{"compound": "orthorhombic lutetium manganite", "method": "r2SCAN", "density [g cm⁻³]": 8.44, "energy relative to competing phases [meV/atom]": 33, "crystal binding energy relative to isolated atoms [eV per atom]": 6.21}
{"compound": "Ba2OS", "space_group": "Pnma, no. 62", "method": "r2SCAN", "density [g cm⁻³]": 4.85, "crystal binding energy relative to isolated atoms [eV per atom]": 5.03}
{"compound": "Mn2(CN2)N", "space_group": "R-3m", "method": "r2SCAN", "density [g cm⁻³]": 4.43, "energy relative to competing phases [meV/atom]": 65, "crystal binding energy relative to isolated atoms [eV per atom]": 5.08, "electronic density of states at the Fermi level N(EF) [per eV per atom]": 0.18}
{"compound": "Cs2HfF6", "space_group": "R-3", "method": "LDA", "density [g cm⁻³]": 5.42}
{"compound": "NaCu3V4O12", "space_group": "Im-3", "method": "r2SCAN", "density [g cm⁻³]": 5.37, "crystal binding energy relative to isolated atoms [eV per atom]": 5.31, "electronic density of states at the Fermi level N(EF) [per eV per atom]": 0.24}
{"compound": "Mg3SbAs", "space_group": "P3m1", "method": "r2SCAN+rVV10", "density [g cm⁻³]": 3.82, "energy relative to competing phases [meV/atom]": 37, "crystal binding energy relative to isolated atoms [eV per atom]": 2.86}
{"compound": "TlInBr2", "space_group": "R-3m, no. 166", "method": "r2SCAN+rVV10", "density [g cm⁻³]": 5.59, "energy relative to competing phases [meV/atom]": 55, "crystal binding energy relative to isolated atoms [eV per atom]": 2.78}
{"compound": "cubic cesium tin tribromide", "space_group": "Pm-3m, no. 221", "method": "r2SCAN", "density [g cm⁻³]": 4.13, "energy relative to competing phases [meV/atom]": -2, "crystal binding energy relative to isolated atoms [eV per atom]": 2.94}
{"compound": "silicon arsenide", "space_group": "P-3m1, no. 164", "method": "r2SCAN+rVV10", "density [g cm⁻³]": 3.73, "energy relative to competing phases [meV/atom]": 19, "crystal binding energy relative to isolated atoms [eV per atom]": 4.03, "experimental value": "SiAs (C2/m): density 3.76 g/cm³"}
{"compound": "RbLiBr2", "space_group": "Cmcm, no. 63", "method": "r2SCAN", "density [g cm⁻³]": 3.31, "energy relative to competing phases [meV/atom]": -5, "crystal binding energy relative to isolated atoms [eV per atom]": 3.12}
{"compound": "delafossite CuRhO2", "method": "r2SCAN", "density [g cm⁻³]": 7.04, "energy relative to competing phases [meV/atom]": -49, "crystal binding energy relative to isolated atoms [eV per atom]": 4.56}
{"compound": "Lu2Ni3B6", "space_group": "Cmmm, no. 65", "method": "PBE", "density [g cm⁻³]": 8.74, "energy relative to competing phases [meV/atom]": -25, "crystal binding energy relative to isolated atoms [eV per atom]": 6.04, "electronic density of states at the Fermi level N(EF) [per eV per atom]": 0.43}